Calculated properties

When the ligand transfer F* + B(CH3)3 → CH3* + BF(CH3)2, which hands CH3 to a top Al atom (originally bonded to 2 O and 2 F) on amorphous Al2O3 with 7.2 F per nm² (1.11 nm² cell) is calculated with transition-state theory on rev-vdW-DF2//r²SCAN+rVV10 (remark: r2SCAN+rVV10 missed its lab check on barriers; one patch of a glass that a learned potential made; the surface is metastable, as it has a lower form), the log10 of the rate of crossing the barrier in s⁻¹ (from the gas at 1 Torr, per free site, 150 °C) is -4.3, the log10 of the rate of crossing the barrier in s⁻¹ (from the gas at 1 Torr, per free site, 250 °C) is -3.5, the log10 of the rate of crossing the barrier in s⁻¹ (from the gas at 1 Torr, per free site, 350 °C) is -3.0, the log10 of the rate constant of crossing the barrier in s⁻¹ (from the adsorbed state, 150 °C) is 3.7, the log10 of the rate constant of crossing the barrier in s⁻¹ (from the adsorbed state, 250 °C) is 5.1 and the log10 of the rate constant of crossing the barrier in s⁻¹ (from the adsorbed state, 350 °C) is 6.1.
When the reaction O-H* + InMe3 → O-InMe2* + CH4 (first ligand exchange) on Si(111), with one OH on each top Si atom (simulation box cross-sectional area: 1.15 nm2) is calculated with transition-state theory on rev-vdW-DF2//r²SCAN+rVV10 (remark: r2SCAN+rVV10 missed its lab check on barriers), the log10 of the rate of crossing the barrier in s⁻¹ (from the gas at 1 Torr, per free site, 100 °C) is 1.4, the log10 of the rate of crossing the barrier in s⁻¹ (from the gas at 1 Torr, per free site, 200 °C) is 0.9, the log10 of the rate of crossing the barrier in s⁻¹ (from the gas at 1 Torr, per free site, 300 °C) is 0.6, the log10 of the rate of crossing the barrier in s⁻¹ (from the gas at 1 Torr, per free site, 400 °C) is 0.4, the log10 of the rate constant of crossing the barrier in s⁻¹ (from the adsorbed state, 100 °C) is 5.9 and the log10 of the rate constant of crossing the barrier in s⁻¹ (from the adsorbed state, 200 °C) is 7.3.
We ran transition-state theory on r²SCAN+rVV10 on the reaction CCl4(g) → CCl3* + Cl* (dissociative adsorption; CCl3 goes to the As atom and Cl to the Ga atom) at two bonded surface atoms (bare Ga and bare As) on clean GaAs(111)A-2×2 (1.66 nm² cell) (remark: this method missed its lab check on barriers) and found that its log10 of the rate of crossing the barrier in s⁻¹ (from the gas at 1 Torr, per free site, 400 °C) is 2.4, its log10 of the rate of crossing the barrier in s⁻¹ (from the gas at 1 Torr, per free site, 550 °C) is 2.5, its log10 of the rate of crossing the barrier in s⁻¹ (from the gas at 1 Torr, per free site, 700 °C) is 2.6, its log10 of the rate constant of crossing the barrier in s⁻¹ (from the adsorbed state, 400 °C) is 10.2, its log10 of the rate constant of crossing the barrier in s⁻¹ (from the adsorbed state, 550 °C) is 10.7 and its log10 of the rate constant of crossing the barrier in s⁻¹ (from the adsorbed state, 700 °C) is 11.1.
When the ligand transfer F* + B(CH3)3 → CH3* + BF(CH3)2, which hands CH3 to a top Hf atom (originally bonded to 6 F) on amorphous-state HfF4 (periodic surface cell, 1.39 nm² in area) is calculated with transition-state theory on rev-vdW-DF2//r²SCAN+rVV10 (remark: r2SCAN+rVV10 missed its lab check on barriers; a lower path may exist; one site of one small amorphous model; the products lie above the transition state), the log10 of the rate of crossing the barrier in s⁻¹ (from the gas at 1 Torr, per free site, 150 °C) is -6.0, the log10 of the rate of crossing the barrier in s⁻¹ (from the gas at 1 Torr, per free site, 250 °C) is -5.0, the log10 of the rate of crossing the barrier in s⁻¹ (from the gas at 1 Torr, per free site, 350 °C) is -4.3, the log10 of the rate constant of crossing the barrier in s⁻¹ (from the adsorbed state, 150 °C) is 2.2, the log10 of the rate constant of crossing the barrier in s⁻¹ (from the adsorbed state, 250 °C) is 3.8 and the log10 of the rate constant of crossing the barrier in s⁻¹ (from the adsorbed state, 350 °C) is 4.9.
When the ligand transfer F* + SiHCl(CH3)2 → Cl* + SiHF(CH3)2, which hands Cl to a top Hf atom (originally bonded to 6 F) on amorphous-state HfOF2 (periodic surface cell, 1.39 nm² in area) is calculated with transition-state theory on RPBE//r²SCAN+rVV10 (remark: r2SCAN+rVV10 missed its lab check on barriers; a higher saddle may lie on the way; one site of one small amorphous model; the barrier may be largely the molecule's release from another site), the log10 of the rate of crossing the barrier in s⁻¹ (from the gas at 1 Torr, per free site, 150 °C) is -11.5, the log10 of the rate of crossing the barrier in s⁻¹ (from the gas at 1 Torr, per free site, 250 °C) is -9.3 and the log10 of the rate of crossing the barrier in s⁻¹ (from the gas at 1 Torr, per free site, 350 °C) is -7.7.
When the ligand transfer F* + SiH2Cl2 → Cl* + SiH2FCl, which hands Cl to a top Ga atom (originally bonded to 3 F and 2 O) on fluorinated (010)-oriented beta-phase Ga2O3, fluorine areal density 11.6×10¹⁴ cm⁻² (periodic surface cell, 1.37 nm² in area) is calculated with transition-state theory on rev-vdW-DF2//r²SCAN+rVV10 (remark: r2SCAN+rVV10 missed its lab check on barriers; a lower path may exist; the surface is metastable, as it has a lower form), the log10 of the rate of crossing the barrier in s⁻¹ (from the gas at 1 Torr, per free site, 250 °C) is 4.2, the log10 of the rate of crossing the barrier in s⁻¹ (from the gas at 1 Torr, per free site, 350 °C) is 3.5, the log10 of the rate constant of crossing the barrier in s⁻¹ (from the adsorbed state, 150 °C) is 11.9, the log10 of the rate constant of crossing the barrier in s⁻¹ (from the adsorbed state, 250 °C) is 12.1 and the log10 of the rate constant of crossing the barrier in s⁻¹ (from the adsorbed state, 350 °C) is 12.2.
We ran transition-state theory on rev-vdW-DF2//r²SCAN+rVV10 on the reaction CoCp(CO)2 → Co(C5H5)(CO)* + CO* (dissociative adsorption) on clean Cu(111) (slab model with a 0.88 nm² lateral cell) (remark: r2SCAN+rVV10 missed its lab check on barriers; a structure isn't fully relaxed) and found that its log10 of the rate of crossing the barrier in s⁻¹ (from the gas at 1 Torr, per free site, 400 °C) is 4.5, its log10 of the rate constant of crossing the barrier in s⁻¹ (from the adsorbed state, 100 °C) is 9.0, its log10 of the rate constant of crossing the barrier in s⁻¹ (from the adsorbed state, 200 °C) is 9.8, its log10 of the rate constant of crossing the barrier in s⁻¹ (from the adsorbed state, 300 °C) is 10.3 and its log10 of the rate constant of crossing the barrier in s⁻¹ (from the adsorbed state, 400 °C) is 10.7.
We ran transition-state theory on HSE06-D3(BJ)//r²SCAN+rVV10 on the etch step *In + *PH2 + HBr(g) → *In-Br + PH3(g) (HBr turning PH2 into PH3; once the site has reacted with 2 HBr) on bare InP(110) surface (periodic surface cell, 1.47 nm² in area) (remark: not checked against measurements; a lower path may exist; the reference surface relaxed to a lower form) and found that its log10 of the rate of crossing the barrier in s⁻¹ (from the gas at 1 Torr, per free site, 600 °C) is 4.4, its log10 of the rate constant of crossing the barrier in s⁻¹ (from the adsorbed state, 25 °C) is 10.0, its log10 of the rate constant of crossing the barrier in s⁻¹ (from the adsorbed state, 250 °C) is 11.1 and its log10 of the rate constant of crossing the barrier in s⁻¹ (from the adsorbed state, 600 °C) is 11.7.
When the etch step (*O)3SiF + Cl2(g) → (*O)2SiClF + *OCl (Cl2 breaking the Si-O back bond) on a-SiO2 with an areal fluorine density of 4.1×10¹⁴ cm⁻² (four-coordinate silicon site, initial bond distances 1.56 Å to fluorine and 1.61, 1.62 and 1.63 Å to oxygen, 1.45 nm² cell) is calculated with transition-state theory on ωB97M-V//r²SCAN+rVV10 (remark: r2SCAN+rVV10 missed its lab check on barriers; a lower path may exist; a spin crossing wasn't calculated; one patch of a glass that a learned potential made; one site of one small amorphous model; the surface is metastable, as it has a lower form), the log10 of the rate of crossing the barrier in s⁻¹ (from the gas at 1 Torr, per free site, 25 °C) is -59.7, the log10 of the rate of crossing the barrier in s⁻¹ (from the gas at 1 Torr, per free site, 250 °C) is -33.1, the log10 of the rate of crossing the barrier in s⁻¹ (from the gas at 1 Torr, per free site, 600 °C) is -18.8, the log10 of the rate constant of crossing the barrier in s⁻¹ (from the adsorbed state, 25 °C) is -55.6, the log10 of the rate constant of crossing the barrier in s⁻¹ (from the adsorbed state, 250 °C) is -26.6 and the log10 of the rate constant of crossing the barrier in s⁻¹ (from the adsorbed state, 600 °C) is -11.2.
We ran transition-state theory on rev-vdW-DF2//r²SCAN+rVV10 on the etch step NF3(g) → F (on 2 Zr) + NF2 (near the surface, with no covalent bond to it) (NF3 breaking its N-F bond) on ZrO2(001) (monoclinic phase, bare surface) (periodic surface cell, 1.07 nm² in area) (remark: not checked against measurements; the surface is metastable, as it has a lower form) and found that its log10 of the rate of crossing the barrier in s⁻¹ (from the gas at 1 Torr, per free site, 250 °C) is 4.0, its log10 of the rate of crossing the barrier in s⁻¹ (from the gas at 1 Torr, per free site, 600 °C) is 3.4 and its log10 of the rate constant of crossing the barrier in s⁻¹ (from the adsorbed state, 25 °C) is 11.9.
We ran transition-state theory on rev-vdW-DF2//r²SCAN+rVV10 on the etch step (*Si)2SiCl2 + Cl2(g) → (*Si)SiCl3 + *SiCl (Cl2 breaking the Si-Si back bond; once the site has reacted with 1 Cl2) on (100) surface of Si0.5Ge0.5 in the 2×1 reconstruction with one Cl at each end of every dimer (reacting Si initially bonded to two Cl (2.04, 2.06 Å) and two Si (2.33, 2.33 Å), breaking the 2.33 Å bond, cell area 1.22 nm²) (remark: r2SCAN+rVV10 missed its lab check on barriers; a higher saddle may lie on the way; a lower path may exist; includes the strain of a crowded layer; one random arrangement of the alloy) and found that its log10 of the rate of crossing the barrier in s⁻¹ (from the gas at 1 Torr, per free site, 25 °C) is -9.4, its log10 of the rate of crossing the barrier in s⁻¹ (from the gas at 1 Torr, per free site, 250 °C) is -4.4, its log10 of the rate of crossing the barrier in s⁻¹ (from the gas at 1 Torr, per free site, 600 °C) is -1.6, its log10 of the rate constant of crossing the barrier in s⁻¹ (from the adsorbed state, 25 °C) is -2.9 and its log10 of the rate constant of crossing the barrier in s⁻¹ (from the adsorbed state, 250 °C) is 3.2.
We ran transition-state theory on r²SCAN+rVV10 on the ligand transfer O* + SiF4 → O-SiF3* + F*, which hands F to a top Ti atom (originally bonded to 5 O) on uncovered (110) surface of TiO2 in the rutile structure (periodic surface cell, 1.15 nm² in area) (remark: not checked against measurements; sensitive to the slab's thickness) and found that its log10 of the rate of crossing the barrier in s⁻¹ (from the gas at 1 Torr, per free site, 150 °C) is 4.5, its log10 of the rate of crossing the barrier in s⁻¹ (from the gas at 1 Torr, per free site, 250 °C) is 3.9, its log10 of the rate of crossing the barrier in s⁻¹ (from the gas at 1 Torr, per free site, 350 °C) is 3.5, its log10 of the rate constant of crossing the barrier in s⁻¹ (from the adsorbed state, 150 °C) is 7.6, its log10 of the rate constant of crossing the barrier in s⁻¹ (from the adsorbed state, 250 °C) is 8.4 and its log10 of the rate constant of crossing the barrier in s⁻¹ (from the adsorbed state, 350 °C) is 9.0.
When the etch step (*Ge)2(*GeH)Ge(OH) + H2O(g) → (*Ge)2Ge(OH)2 + *GeH2 (H2O breaking the Ge-Ge dimer bond) on Ge(100)-(2×1), with one OH and one H on each dimer, and every OH on the same side of the row (at the Ge that starts bonded to O at 1.80, Ge at 2.44, Ge at 2.45 and Ge at 2.51 Å, whose 2.51 Å bond breaks, 1.28 nm² cell) is calculated with transition-state theory on HSE06-D3(BJ)//r²SCAN+rVV10 (remark: r2SCAN+rVV10 missed its lab check on barriers), the log10 of the rate of crossing the barrier in s⁻¹ (from the gas at 1 Torr, per free site, 25 °C) is -10.2, the log10 of the rate of crossing the barrier in s⁻¹ (from the gas at 1 Torr, per free site, 250 °C) is -5.1, the log10 of the rate of crossing the barrier in s⁻¹ (from the gas at 1 Torr, per free site, 600 °C) is -2.3, the log10 of the rate constant of crossing the barrier in s⁻¹ (from the adsorbed state, 25 °C) is -9.8, the log10 of the rate constant of crossing the barrier in s⁻¹ (from the adsorbed state, 250 °C) is -0.7 and the log10 of the rate constant of crossing the barrier in s⁻¹ (from the adsorbed state, 600 °C) is 4.1.
We ran transition-state theory on RPBE//r²SCAN+rVV10 on the etch step F(g) → F (on the site's own C), with the surface's C-C parted (the first reaction of F• near the C-C back bond of (*C)2(*CF)CF) on F-terminated diamond(100)-(2×1) with one F per dimer atom (periodic surface cell, 1.01 nm² in area) (remark: r2SCAN+rVV10 missed its lab check on barriers; another bond may react more easily; semilocal DFT tends to lower or remove radicals' barriers) and found that its log10 of the rate of crossing the barrier in s⁻¹ (from the gas at 1 Torr, per free site, 25 °C) is -45.8, its log10 of the rate of crossing the barrier in s⁻¹ (from the gas at 1 Torr, per free site, 250 °C) is -24.5 and its log10 of the rate of crossing the barrier in s⁻¹ (from the gas at 1 Torr, per free site, 600 °C) is -13.2.
When the etch step (*N)SiF3 + HF(g) → *NH + SiF4(g) (HF breaking the last Si-N back bond; once the site has reacted with 2 HF; the site also has a dative bond to *NH2) on β-Si3N4(10-10) surface with 4.5 NH2 groups and 4.5 NH groups per nm² (simulation box with 1.32 nm² in-plane area) is calculated with transition-state theory on HSE06-D3(BJ)//r²SCAN+rVV10 with a CCSD(T) cluster correction (remark: r2SCAN+rVV10 missed its lab check on barriers), the log10 of the rate of crossing the barrier in s⁻¹ (from the gas at 1 Torr, per free site, 250 °C) is -2.9, the log10 of the rate of crossing the barrier in s⁻¹ (from the gas at 1 Torr, per free site, 600 °C) is -0.9, the log10 of the rate constant of crossing the barrier in s⁻¹ (from the adsorbed state, 25 °C) is -8.5, the log10 of the rate constant of crossing the barrier in s⁻¹ (from the adsorbed state, 250 °C) is 0.5 and the log10 of the rate constant of crossing the barrier in s⁻¹ (from the adsorbed state, 600 °C) is 5.3.
When the ligand transfer F* + SiCl4 → Cl* + SiFCl3, which hands Cl to the added Ga atom (originally bonded to 6 F) on GaF3(01-12) with one added GaF3 unit (2.01 nm² cell) is calculated with transition-state theory on RPBE//r²SCAN+rVV10 (remark: r2SCAN+rVV10 missed its lab check on barriers; the barrier may be largely the molecule's release from another site), the log10 of the rate of crossing the barrier in s⁻¹ (from the gas at 1 Torr, per free site, 150 °C) is -15.3, the log10 of the rate of crossing the barrier in s⁻¹ (from the gas at 1 Torr, per free site, 250 °C) is -12.1 and the log10 of the rate of crossing the barrier in s⁻¹ (from the gas at 1 Torr, per free site, 350 °C) is -9.9.
When the etch step HCl(g) → Cl (on 3 Au) + H (on 1 Au) (HCl breaking its H-Cl bond) on clean Au(111) (periodic surface cell, 1.16 nm² in area) is calculated with transition-state theory on r²SCAN+rVV10 (remark: not checked against measurements), the log10 of the rate of crossing the barrier in s⁻¹ (from the gas at 1 Torr, per free site, 25 °C) is -1.5, the log10 of the rate of crossing the barrier in s⁻¹ (from the gas at 1 Torr, per free site, 250 °C) is 0.6, the log10 of the rate of crossing the barrier in s⁻¹ (from the gas at 1 Torr, per free site, 600 °C) is 1.8, the log10 of the rate constant of crossing the barrier in s⁻¹ (from the adsorbed state, 25 °C) is 3.2, the log10 of the rate constant of crossing the barrier in s⁻¹ (from the adsorbed state, 250 °C) is 6.8 and the log10 of the rate constant of crossing the barrier in s⁻¹ (from the adsorbed state, 600 °C) is 8.8.
We ran transition-state theory on ωB97M-V//r²SCAN+rVV10 on the reaction PH3(g) + Cl* → PH2* + HCl(g) (exchange with a surface group; the two bonds swap partners) at a surface Sn atom next to Ge on chlorine-passivated germanium (001) surface with 2×1 periodicity (slab model with a 2.56 nm² lateral cell) (remark: not checked against measurements) and found that its log10 of the rate of crossing the barrier in s⁻¹ (from the gas at 1 Torr, per free site, 300 °C) is -3.3, its log10 of the rate of crossing the barrier in s⁻¹ (from the gas at 1 Torr, per free site, 400 °C) is -2.5 and its log10 of the rate of crossing the barrier in s⁻¹ (from the gas at 1 Torr, per free site, 500 °C) is -1.8.
We ran transition-state theory on HSE06-D3(BJ)//r²SCAN+rVV10 on the reaction NH3(g) + CH3* → NH2* + CH4(g) (exchange with a surface group; the molecule's H atom bonds to the surface group's C atom, and the rest of the molecule stays on the surface) at a surface In atom next to N on otherwise adsorbate-free GaN(10-10) surface (H bonded to a neighbouring N, A = 1.32 nm² per cell) (remark: not checked against measurements) and found that its log10 of the rate of crossing the barrier in s⁻¹ (from the gas at 1 Torr, per free site, 700 °C) is 1.2, its log10 of the rate of crossing the barrier in s⁻¹ (from the gas at 1 Torr, per free site, 900 °C) is 1.3, its log10 of the rate of crossing the barrier in s⁻¹ (from the gas at 1 Torr, per free site, 1100 °C) is 1.4, its log10 of the rate constant of crossing the barrier in s⁻¹ (from the adsorbed state, 700 °C) is 5.0, its log10 of the rate constant of crossing the barrier in s⁻¹ (from the adsorbed state, 900 °C) is 6.4 and its log10 of the rate constant of crossing the barrier in s⁻¹ (from the adsorbed state, 1100 °C) is 7.4.
When the reaction SiH4(g) → SiH3* + H* (dissociative adsorption; SiH3 goes to the Sb atom and H to the In atom) at two bonded surface atoms (bare In and bare Sb) on clean InSb(110) (1.80 nm² cell) is calculated with transition-state theory on r²SCAN+rVV10 (remark: this method missed its lab check on barriers), the log10 of the rate of crossing the barrier in s⁻¹ (from the gas at 1 Torr, per free site, 300 °C) is -6.0, the log10 of the rate of crossing the barrier in s⁻¹ (from the gas at 1 Torr, per free site, 400 °C) is -4.7, the log10 of the rate of crossing the barrier in s⁻¹ (from the gas at 1 Torr, per free site, 500 °C) is -3.7, the log10 of the rate constant of crossing the barrier in s⁻¹ (from the adsorbed state, 300 °C) is 0.7, the log10 of the rate constant of crossing the barrier in s⁻¹ (from the adsorbed state, 400 °C) is 2.3 and the log10 of the rate constant of crossing the barrier in s⁻¹ (from the adsorbed state, 500 °C) is 3.5.